DFT results

## bare W(110) versus amorphous SiO2 with 4.1 OH per nm², initial uptake of HfCl4 after the inhibitor acetic acid (100 Pa; a full layer wherever it stays), precursor at 10 Pa
transition-state theory on optB88-vdW//r2SCAN+rVV10 (no better than guessing on published processes) results
remark: r2SCAN+rVV10 missed its lab check on sticking probabilities; first steps on ideal surfaces, not a film's selectivity; one patch of a glass that a learned potential made; the limits are for a further step that takes 1 s or no time; the slab has a lower form; this approach missed its lab check on selectivity; uptake on SiO2 may be too low; uptake on W(110) is rough
lower limit of log10 of the uptake-rate ratio W(110)/SiO2 at 150 °C: -23.3
maximum log10 ratio of uptake rates, W(110) over SiO2, at 150 °C (upper bound): -13.7